In experiments on unstrained MgO (Fm-3m), the static permittivity is 9.8 (bulk). DFT-PBE predicts that rock-salt magnesia (ε_biax = -1.2% in the (001) plane) has an εs of 10.4.
MACE-MPA-0 (machine-learned potential) predicts that CuMg₂O₄Zn in P4mm has a bulk modulus B of 160 GPa.
DFT-PBE predicts that ordered Ge₀.₅Si₂.₅C in R3m has a calculated Eg of 0.00 eV.
DFT-PBEsol predicts that VHfCN in R3m (+1% uniaxial strain along [1-100]) has a length of lattice vector a of 3.098 Å, a lattice parameter c of 14.89 Å, a mass per unit volume of 10.34 g/cm^3, an average nearest-neighbor distance ⟨dNN⟩ of 2.136 Å, a smallest first-neighbour distance of nitrogen of 2.147 Å and a longest N bond length in the first coordination shell of 2.223 Å.